## clean ruthenium (0001) surface, reaction [C6H4FN]H* + Ru(EtCp)2 → [C6H4FN]Ru(EtCp)* + EtCpH (Ru(EtCp)2 = bis(ethylcyclopentadienyl)ruthenium) at a full inhibitor layer of FC6H4NH2 (bound by FC6H4NH2 → C6H5NF* + ½ H2; 2.5 per nm²), less one molecule per cell,, in-plane cell area 1.57 nm²
r²SCAN+rVV10 results
remark: not checked against measurements
ΔE‡ relative to the separated reactants: 1.92 eV
activation barrier from the adsorbed state: 3.02 eV
ΔEr for forming the adsorbed products from the non-interacting reactants: 1.33 eV
net reaction energy with reactants and products at infinite separation: 0.74 eV

## clean copper (111) surface, reaction [C2H3O2]* + HfCp2Me2 → Me* + [C2H3O2]Hf(C5H5)2Me* (HfCp2Me2 = bis(cyclopentadienyl)dimethylhafnium) at a full inhibitor layer of acetic acid (bound by AcOH → C2H3O2* + ½ H2; 6.7 per nm²), in-plane cell area 1.48 nm²
rev-vdW-DF2//r²SCAN+rVV10 results
remark: not checked against measurements; a product has no bond to the surface, and might desorb
ΔEr for forming the adsorbed products from the non-interacting reactants: -0.55 eV

## bare W(110), reaction [C6H6N]* + WF6 → F* + [C6H6N]WF5* at a full inhibitor layer of aniline (bound by aniline → C6H6N* + ½ H2; 2.7 per nm²), 1.48 nm² cell
r²SCAN+rVV10 results
remark: not checked against measurements
ΔEr for forming the adsorbed products from the non-interacting reactants: -1.00 eV

## clean TiN (100) facet, reaction [C6H5O]* + Ru(tmm)(CO)3 → [C6H5O]Ru(tmm)(CO)2* + CO (Ru(tmm)(CO)3 = tricarbonyl(trimethylenemethane)ruthenium) at a full inhibitor layer of phenol (bound by phenol → C6H5O* + ½ H2; 5.6 per nm²), A = 1.78 nm², P = 10 Pa
transition-state theory on rev-vdW-DF2//r²SCAN+rVV10 results
remark: not checked against measurements; from a constrained structure, not a true saddle; other bonds change too; the final products' energy is unknown; with estimated vibrations
lg(r_net / s⁻¹) per site, competing pathways excluded, T = 150 °C: -138.5
lg(r_net / s⁻¹) per site, competing pathways excluded, T = 250 °C: -112.5
lg(r_net / s⁻¹) per site, competing pathways excluded, T = 350 °C: -94.8

## bare C54 TiSi2(001) surface, reaction C4H9S* → C4H9* + S* at a full inhibitor layer of butanethiol (bound by BuSH → C4H9S* + H*; 5.1 per nm²), in-plane cell area 1.57 nm²
r²SCAN+rVV10 results
remark: the slab has a lower form
transition-state Bader charge of the reacting Ti atom: 1.36 e
transition-state Bader charge of the reacting C atom: -0.07 e
transition-state Bader charge of the reacting S atom: -1.10 e

## amorphous HfO2 with 6.7 OH per nm², reaction HfCl4 → HfCl3* + Cl* at a full inhibitor layer of 1,2-ethanedithiol (bound by ethanedithiol + OH* → C2H5S2* + H2O; 3.3 per nm²), less one molecule per cell,, 1.19 nm² cell, gas at 10 Pa
transition-state theory on optB88-vdW//r²SCAN+rVV10 results
remark: not checked against measurements; from a constrained structure, not a true saddle; one patch of a glass that a learned potential made; the inhibitors move aside, over an unknown barrier; the top may be a constrained point on the way into the layer; with estimated vibrations
decadic logarithm of the rate coefficient in s⁻¹ for reaction out of the adsorbed state at 250 °C: 8.5

## hydroxylated wurtzite ZnO(0001), with 5.6 bridging OH per nm², reaction HfCl4 → HfCl3* + Cl* at a full inhibitor layer of aniline (bound by aniline + OH* → C6H6N* + H2O; 4.9 per nm²), less one molecule per cell,, 1.44 nm² cell, gas at 10 Pa
transition-state theory on optB88-vdW//r²SCAN+rVV10 results
remark: not checked against measurements; a product has no bond to the surface, and might desorb; a surface atom is drawn up, over an unknown barrier; from a constrained structure, not a true saddle; other bonds change too; the polar slab has an unscreened field; the top may be a constrained point on the way into the layer; with estimated vibrations
log10 of the back-reaction rate constant in s⁻¹ at 250 °C: -6.5

## silicon (100)-(2×1) surface in which every dimer carries one NH2 group and one hydrogen atom (NH2 always on the same side of the row), reaction Si-H* + MoCl5 → Si-Cl* + MoHCl4, in-plane cell area 1.18 nm²
r²SCAN+rVV10 results
remark: not checked against measurements
ΔEr for forming the adsorbed products from the non-interacting reactants: -0.89 eV
net reaction energy with reactants and products at infinite separation: -0.28 eV
byproduct desorption energy, E_des: 0.61 eV

## a-SiO2 in the dried state (surface concentration of free OH: 1.4/nm²) with Si sites that are strained and exposed, reaction [C4H9S]* + Ru(tmm)(CO)3 → [C4H9S]Ru(tmm)(CO)2* + CO (Ru(tmm)(CO)3 = tricarbonyl(trimethylenemethane)ruthenium) at a full inhibitor layer of butanethiol (bound by BuSH → C4H9S* + H*; 0.7 per nm²), in-plane cell area 1.45 nm²
r²SCAN+rVV10 results
remark: an unconfirmed saddle; one patch of a glass that a learned potential made; the slab has a lower form
transition-state Bader charge of the reacting S atom: -0.78 e
transition-state Bader charge of the reacting Ru atom: 0.84 e
transition-state Bader charge of the reacting C atom: 1.12 e

## Ge(100)-(2×1):H with one H per dimer atom, reaction Ge-H* + B2H6 → Ge-B2H5* + H2, in-plane cell area 1.28 nm²
ωB97M-V//r²SCAN+rVV10 results
remark: r2SCAN+rVV10 missed its lab check on barriers; a higher saddle may lie on the way; other bonds change too; the saddle may be that of another motion
activation barrier from the adsorbed state: 1.48 eV
ΔE‡ relative to the separated reactants: 1.21 eV

## AlN(0001), with NH2 on three in four of the top Al atoms and NH3 on the rest, reaction Mo(PhEt)2 → Mo(PhEt)* + PhEt (Mo(PhEt)2 = bis(ethylbenzene)molybdenum), 1.00 nm² cell, gas at 10 Pa
transition-state theory on rev-vdW-DF2//r²SCAN+rVV10 results
remark: this method missed its lab check on sticking probabilities; a higher saddle may lie on the way; a lower path may exist; a structure isn't fully relaxed; an unconfirmed saddle; from a constrained structure, not a true saddle; the polar slab has an unscreened field
lg(r_net / s⁻¹) per site, competing pathways excluded, T = 150 °C: -14.7
lg(r_net / s⁻¹) per site, competing pathways excluded, T = 250 °C: -11.8
lg(r_net / s⁻¹) per site, competing pathways excluded, T = 350 °C: -9.9

## amorphous WO3 with 4.1 OH/nm² (model of the native oxide on W), reaction O-H* + Ru(EtCp)(dmpd) → O-Ru(EtCp)* + Hdmpd (Ru(EtCp)(dmpd) = (2,4-dimethylpentadienyl)(ethylcyclopentadienyl)ruthenium), in-plane cell area 1.46 nm²
HSE06-D3(BJ)//r²SCAN+rVV10 results
remark: r2SCAN+rVV10 missed its lab check on barriers; a lower path may exist; one patch of a glass that a learned potential made; the saddle may be that of another motion
activation barrier from the adsorbed state: 0.25 eV
ΔE‡ relative to the separated reactants: -0.94 eV
maximum activation energy from any minimum along the reaction path: 0.42 eV